1. NbW₃S₃Se₅ (Cm, #8), neutral missing Se atom (site 5 of 5), relative to the pure elements, supercell of 24 atoms: optB88-vdW (remark: doubtful: it includes the strain energy of another functional's geometry) defect formation energy 2.31 eV
2. Co₂PtNi₂Al₅ (P4mm, #99), neutral Pt antisite on the Al site (next to 5 Al, 4 Ni and 4 Pt), relative to the pure elements, supercell of 40 atoms: r2SCAN (remark: doubtful) defect formation energy 0.82 eV
3. LaYSbTe (R3m), neutral Y vacancy, 28-atom cell, from the pure elements: r2SCAN defect formation energy 2.26 eV
4. Ga₅AlSn (P4/mmm, #123), neutral Ga antisite on the Sn site, relative to the pure elements, supercell of 28 atoms: HSE06 (remark: doubtful: it includes the strain energy of another functional's geometry) defect formation energy -0.12 eV
5. CsMgAgSe₂ (C2/m, #12), neutral Ag antisite on the Mg site, relative to the pure elements, supercell of 30 atoms: r2SCAN defect formation energy 3.31 eV
6. HfSnO₄ (P4̄2₁m, #113), neutral Sn antisite on the Hf site, relative to the pure elements, supercell of 24 atoms: MACE-MPA-0 (machine-learned potential) defect formation energy 5.53 eV
7. BaSrAgSb (F4̄3m, #216), neutral missing Ba atom, relative to the pure elements, supercell of 32 atoms: AM05 (remark: doubtful: it includes the strain energy of another functional's geometry) defect formation energy 2.61 eV
8. SrCuBiSe₃ (P1̄, #2), neutral interstitial Xe atom, relative to the pure elements, supercell of 36 atoms: HSE06 (remark: doubtful: it includes the strain energy of another functional's geometry) defect formation energy 2.22 eV
9. MgPtPdAg (Pmmm, #47), neutral Pd antisite on the Mg site, relative to the pure elements, supercell of 32 atoms: PET-OMat-S (machine-learned potential) defect formation energy 1.77 eV
10. TiAl₂ (Pmmn, #59), neutral Al antisite on the Ti site, Al-rich case, periodic cell with 24 atoms: PBEsol defect formation energy -0.46 eV
11. MgCdZn2O4 (R3m), neutral Cd-on-Mg antisite, 32-atom cell, from the pure elements: r2SCAN defect formation energy 3.64 eV
12. Ge₃SSeTe (Cm, #8), neutral missing Se atom, relative to the pure elements, supercell of 24 atoms: r2SCAN (remark: doubtful: it includes the strain energy of another functional's geometry) defect formation energy 2.24 eV
13. Ag7Cu2 (C2/m), neutral B interstitial, 36-atom cell, Cu-rich: r2SCAN+D3(BJ)-ATM defect formation energy 1.60 eV
14. TaCo₂Al₅ (I4/mmm, #139), neutral missing Co atom, relative to the pure elements, supercell of 40 atoms: r2SCAN defect formation energy 1.29 eV
15. Ti₆CN₂O₃ (P1̄, #2), neutral C antisite on the N site, relative to the pure elements, supercell of 36 atoms: LDA (remark: doubtful: it includes the strain energy of another functional's geometry) defect formation energy 2.16 eV
16. Hf₂ZrAl (P4/mmm, #123), neutral Hf antisite on the Zr site, relative to the pure elements, supercell of 32 atoms: PBEsol defect formation energy 0.07 eV
17. Sc₃Cu₆Ga₅ (C2/m, #12), neutral missing Ga atom (5-fold site), relative to the pure elements, supercell of 28 atoms: PBEsol defect formation energy 1.99 eV
18. Nb6Mo5Co (C2/m), neutral Co-on-Nb antisite (next to 1 Co and 7 Mo), 24-atom cell, from the pure elements: PBEsol defect formation energy 1.47 eV
19. Hf₃CN₂ (P4/mmm, #123), neutral missing N atom (site 3 of 3), relative to the pure elements, supercell of 48 atoms: r2SCAN+SOC (remark: doubtful: it includes the strain energy of another functional's geometry) defect formation energy 3.81 eV
20. TiNb₂Pt (P4₂/mmc, #131), neutral Nb antisite on the Ti site, relative to the pure elements, supercell of 32 atoms: PBEsol defect formation energy 0.37 eV
21. Ti3WMo2B4 (Amm2), neutral Mo-on-Ti antisite (10-fold site), 30-atom cell, from the pure elements: AM05 (remark: doubtful: it includes the strain energy of another functional's geometry) defect formation energy 0.09 eV
22. Y₂Ru₃Cu (R3̄m, #166), neutral Cu antisite on the Ru site, relative to the pure elements, supercell of 24 atoms: LDA (remark: doubtful: it includes the strain energy of another functional's geometry) defect formation energy 0.02 eV
23. ordered HfS₁.₂₅Se₀.₇₅ (P3m1, #156), neutral missing S atom (site 1 of 5), relative to the pure elements, supercell of 36 atoms: r2SCAN+D3(BJ) defect formation energy 4.70 eV
24. K₂PbCr₂O₈ (R3̄m, #166), neutral Pb antisite on the Cr site, relative to the pure elements, supercell of 26 atoms: r2SCAN+rVV10 (remark: doubtful: it includes the strain energy of another functional's geometry) defect formation energy 9.97 eV